Computed values

[PBEsol ΔSCF on HSE06 geometries] non-crystalline Al2O3 layer over a non-crystalline InGaZn4O7 underlayer, Ga atom (bonded to 4 O at 1.81 to 1.96 Å; 2.9 Å from the defect's centre; 0.1 Å into the amorphous InGaZn4O7 from the interface) at an O vacancy with added F (charge +1; 0.3 Å into the amorphous Al2O3 from the interface) in a stack (remark: atoms' shifts narrowly missed their lab check; one small model of the interface): Ga 2p XPS peak shift toward higher binding energy from the average position inside the amorphous InGaZn4O7 before the defect is introduced = 1.33 eV, initial-state term of the Ga 2p XPS chemical shift, measured from the mean peak position within the amorphous InGaZn4O7 layer of the model without the defect = 1.18 eV, screening contribution to the Ga 2p binding-energy shift with respect to the average inside the a-InGaZn4O7 without the defect = 0.15 eV
[HSE06 ΔSCF on r2SCAN geometries] amorphous indium gallium zinc oxide with an atomic ratio of In:Ga:Zn = 3:1:1, nearest metal to an H on metal at an O vacancy holding one H (charge -1; with two electrons trapped on metals) (remark: not checked against measurements; a learned potential made the glass; without the cell's charged background, about 0.2 eV higher per unit of positive charge; most sites may ionize in a larger cell; some sites include a lasting rearrangement of the glass; most sites are probably less stable than at charge +1): mean Ga 2p core-level binding-energy shift over 5 Ga sites (relative to the Ga mean in the defect-free film) = -0.26 eV, minimum Ga 2p core-level shift (CLS) across 5 Ga sites, referenced to the mean Ga binding energy in the defect-free film = -0.68 eV, Ga 2p core-level binding energy shift relative to the Ga average in the defect-free film (maximum over 5 sites where the atom is Ga) = 0.08 eV, mean In 3d core-level binding-energy shift over 11 In sites (relative to the In mean in the defect-free film) = -0.05 eV, minimum In 3d core-level shift (CLS) across 11 In sites, referenced to the mean In binding energy in the defect-free film = -0.32 eV, In 3d core-level binding energy shift relative to the In average in the defect-free film (maximum over 11 sites where the atom is In) = 0.30 eV
[PBEsol ΔSCF on r2SCAN geometries] wurtzite AlN in P63mc, Be on Al's site next to Ga on Al's site, charge -1, atom: Ga with 4 N at 1.93 to 1.97 Å, part of the defect (remark: such values missed their lab check, which had only other elements): Ga 2p binding energy minus that of gallium substituting for aluminum in charge state 0 = -0.57 eV
[r2SCAN ΔSCF] wurtzite GaN, substitutional P on the N site neighboring substitutional Be on the Ga site, charge -1, atom: Ga with 3 N at 1.94 to 1.95 Å and 1 P at 2.20 Å, 2.2 Å from the defect (remark: such values missed their lab check, which had only other elements): Ga 2p XPS chemical shift relative to the defect-free host = -0.63 eV, initial-state contribution to the Ga 2p core-level shift relative to the perfect crystal = -0.39 eV, final-state contribution to the Ga 2p core-level shift relative to the perfect crystal = -0.24 eV
[PBEsol ΔSCF on HSE06 geometries] pseudomorphic Al0.25Ga0.75N on GaN(0001), Ga atom (bonded to 4 N at 1.91 to 1.95 Å; 3.8 Å from the defect's centre; 1.0 Å into the GaN from the interface at the Ga face (0001) of GaN) at interstitial H (charge -1; 2.3 Å into the Al0.25Ga0.75N from the interface at the Ga face (0001) of GaN) in a stack (remark: atoms' shifts narrowly missed their lab check; one small model of the interface; the alloy is an ordered stand-in): Ga 2p core-level shift (CLS) from the mean binding energy inside the GaN in the absence of the defect = -0.38 eV, Ga 2p core-level shift in the initial-state approximation, relative to the average for atoms inside the GaN in the absence of the defect = -0.37 eV, total Ga 2p BE shift minus its initial-state part (ref. mean line inside defect-free GaN) = -0.01 eV
[r2SCAN ΔSCF] amorphous indium gallium zinc oxide with an atomic ratio of In:Ga:Zn = 1:1:4, metal atom (of those within 4 Å) whose 1s level changes most at interstitial H (charge +1) (remark: not checked against measurements; a learned potential made the glass; without the cell's charged background, about 0.2 eV higher per unit of positive charge; some sites include a lasting rearrangement of the glass): mean Ga 2p core-level binding-energy shift over 4 Ga sites (relative to the Ga mean in the defect-free film) = 0.35 eV, minimum Ga 2p core-level shift (CLS) across 4 Ga sites, referenced to the mean Ga binding energy in the defect-free film = 0.11 eV, Ga 2p core-level binding energy shift relative to the Ga average in the defect-free film (maximum over 4 sites where the atom is Ga) = 0.59 eV, mean Zn 2p core-level binding-energy shift over 14 Zn sites (relative to the Zn mean in the defect-free film) = 0.18 eV, minimum Zn 2p core-level shift (CLS) across 14 Zn sites, referenced to the mean Zn binding energy in the defect-free film = -0.53 eV, Zn 2p core-level binding energy shift relative to the Zn average in the defect-free film (maximum over 14 sites where the atom is Zn) = 0.84 eV
[LAK ΔSCF on r2SCAN geometries] amorphous indium gallium zinc oxide with an atomic ratio of In:Ga:Zn = 2:1:2, Ga atom (neighbours O at 1.81, 1.84 and 1.93 Å; H at 1.60 Å; nearest metal Ga at 3.05 Å; 1.6 Å from the defect) at an O vacancy holding two H (charge +2; as one H on metal and a hydroxyl; the missing O was bonded to 1 In, 1 Ga and 1 Zn; nearest metals Ga at 1.7 Å, In at 2.3 Å, Zn at 2.4 Å, In at 3.3 Å and Zn at 3.4 Å) (remark: not checked against measurements; a learned potential made the glass; without the cell's charged background, about 0.2 eV higher per unit of positive charge): Ga 2p core-level binding energy shift relative to the Ga average in the defect-free film = 0.55 eV
[r2SCAN ΔSCF] amorphous In-Ga-Zn oxide (In:Ga:Zn = 2:1:1), Ga atom (with a share of the trapped electrons; neighbours O at 1.89, 1.94 and 2.01 Å; nearest metal Zn at 2.47 Å; 1.8 Å from the defect) at an O vacancy holding one H (charge -1; as H on metal; the missing O was bonded to 1 In, 1 Ga and 1 Zn; nearest metals Zn at 1.5 Å, Ga at 1.8 Å, In at 2.0 Å, Ga at 2.7 Å and Zn at 3.5 Å) (remark: not checked against measurements; a learned potential made the glass; the structure isn't a minimum in HSE06; it may ionize in a larger cell; metals trap two of the electrons, and in HSE06 such forms are almost never as stable as charge +1; without the cell's charged background, about 0.2 eV higher per unit of positive charge): Ga 2p core-level binding energy shift relative to the Ga average in the defect-free film = -0.40 eV